DFT (LDA) run on ordered Ga₀.₈Al₀.₂Sb₀.₂As₀.₈ in R3m, rhombohedral finished: theoretical electronic band gap = 0.00 eV
DFT (r2SCAN) run on Sr2Au3Ge in R-3m, +1.5% biaxial strain in the (0001) plane finished: volume per atom = 23.1 Å³/atom
DFT-PBEsol run on BeCd3TeSe3 in R3m finished: volume per atom = 26.2 Å³/atom
DFT-PBEsol run on VMnIrNi in Pmmm, -2% uniaxial strain along [100] (remark: doubtful) finished: lowest Γ-point phonon frequency excluding acoustic modes (imaginary reported as negative) = 150.6 cm⁻¹
DFT-PBEsol run on Ca1 I4 Tl2 in C2/m, monoclinic, pressure: 1 GPa finished: lowest Γ-point phonon frequency excluding acoustic modes (imaginary reported as negative) = 22.73 cm⁻¹, average high-frequency dielectric constant = 5.599, directionally averaged long-wavelength refractive index = 2.366
rev-vdW-DF2 run on ordered LaZnAl₂Si₀.₅Ge₀.₅ in Amm2, orthorhombic finished: formation energy from the elements = -0.45 eV/atom
DFT (r2SCAN) run on Ba2 Cr1 O6 Sb1 in Fm3̄m, cubic, -0.75% (111) biaxial strain (remark: without LO-TO splitting) finished: highest phonon wavenumber at q = 0 (without LO–TO splitting) = 756 cm⁻¹
hybrid DFT (HSE06) run on Mg3STe2 in P-3m1, +2% biaxial strain in the (10-10) plane finished: theoretical Eg (direct) = 1.764 eV, strain energy per atom = 6.346 meV/atom, direction-averaged in-plane stress σip (positive for tension) = 2.132 GPa